First-principles data

Q: What does r2SCAN+rVV10 on rescaled rev-vdW-DF2 geometries give for Si/Ti-terminated C54-TiSi₂(131) with one Ti atom at 0.6 Å depth replaced by Ni (indexed with a < b < c) (remark: the same calculation in rev-vdW-DF2 missed its lab check on pure metals)?
A: The substitution energy (Ni taken from ferromagnetic solid Ni, Ti returned to solid Ti) is 1.03 eV and the segregation energy (from the like site 4.6 Å deep, negative if this site is favored) is -0.92 eV.

Q: What does r2SCAN+rVV10 on rescaled rev-vdW-DF2 geometries give for the Ga_Si defect 5.0 Å beneath the Si/Ti-terminated (210) surface of TiSi (axes b < c < a) (remark: the same calculation in rev-vdW-DF2 missed its lab check on pure metals)?
A: The substitution energy (Ga taken from gaseous GaH3 minus 3/2 H2, Si returned to solid Si) is -0.99 eV.

Q: What does r2SCAN+rVV10 on rescaled rev-vdW-DF2 geometries give for Ag in place of one Ni atom 3.4 Å below the ferromagnetic Ni(100) surface (remark: the same calculation in rev-vdW-DF2 missed its lab check on pure metals)?
A: The substitution energy (Ag taken from solid Ag, Ni returned to ferromagnetic solid Ni) is 1.25 eV and the segregation energy (from the like site 5.2 Å deep, negative if this site is favored) is -0.03 eV.

Q: What does rev-vdW-DF2 give for Ga in place of one Al atom 5.7 Å below the Al-terminated NiAl(100) surface (remark: this method missed its lab check on pure metals; the clean slab may be magnetic)?
A: The substitution energy (Ga taken from gaseous GaH3 minus 3/2 H2, Al returned to solid Al) is -0.90 eV.

Task: estimate the BEEF-vdW on rescaled rev-vdW-DF2 geometries result for Rh_Al in Al₃Ta(110) (Al termination, depth 5.3 Å) (remark: the same calculation in rev-vdW-DF2 missed its lab check on pure metals).
Answer: substitution energy (Rh taken from solid Rh, Al returned to solid Al) -0.18 eV

Task: estimate the BEEF-vdW on rescaled rev-vdW-DF2 geometries result for substitutional S at the Ru site 4.2 Å below the Al/Ru-terminated RuAl(110) surface (remark: the same calculation in rev-vdW-DF2 missed its lab check on pure metals).
Answer: substitution energy (S taken from gaseous H2S minus H2, Ru returned to solid Ru) 1.61 eV

Q: What does PBEsol on r2SCAN geometries give for amorphous W₂C with one W atom replaced by La (averaged over sites) (remark: not checked against measurements; a learned potential made the glass)?
A: The substitution energy (against bulk La and bulk W) is 1.11 eV.

Task: estimate the RPBE on rescaled rev-vdW-DF2 geometries result for the Ni/Si-terminated NiSi(111) slab with Rh substituted for one of its top-layer Si atoms (lattice parameters b < a < c, Rh moves off the lattice site on relaxation) (remark: the same calculation in rev-vdW-DF2 missed its lab check on pure metals; a host atom moved far off its site).
Answer: substitution energy (Rh taken from solid Rh, Si returned to solid Si) 0.48 eV and segregation energy (from the like site 4.9 Å deep, negative if this site is favored) -1.02 eV

Q: What does rev-vdW-DF2 give for As substituted for one Ta atom 0.9 Å beneath the N-terminated (10-11) surface of ε-TaN (relaxed As position: off-site) (remark: this method missed its lab check on pure metals; metastable, as a structure with a displaced host atom lies lower)?
A: The substitution energy (As taken from gaseous AsH3 minus 3/2 H2, Ta returned to solid Ta) is 1.62 eV and the segregation energy (from the like site 3.3 Å deep, negative if this site is favored) is -1.90 eV.

Task: estimate the r2SCAN+rVV10 on rescaled rev-vdW-DF2 geometries result for the P_Ru defect 0.3 Å below the Ru(10-11) surface (remark: the same calculation in rev-vdW-DF2 missed its lab check on pure metals).
Answer: substitution energy (P taken from gaseous PH3 minus 3/2 H2, Ru returned to solid Ru) -1.68 eV and segregation energy (from the like site 4.4 Å deep, negative if this site is favored) -2.03 eV

Q: What does RPBE on rescaled rev-vdW-DF2 geometries give for substitutional Zr at the Ti site 5.1 Å below the Si/Ti-terminated Ti₅Si₃(0001) surface (remark: the same calculation in rev-vdW-DF2 missed its lab check on pure metals)?
A: The substitution energy (Zr taken from solid Zr, Ti returned to solid Ti) is -0.11 eV.

Task: estimate the BEEF-vdW on rescaled rev-vdW-DF2 geometries result for Ta_Si defect 2.3 Å beneath the Mo/Si-terminated tetragonal MoSi₂(110) surface (remark: the same calculation in rev-vdW-DF2 missed its lab check on pure metals).
Answer: substitution energy (Ta taken from solid Ta, Si returned to solid Si) 1.75 eV and segregation energy (from the like site 4.5 Å deep, negative if this site is favored) -0.45 eV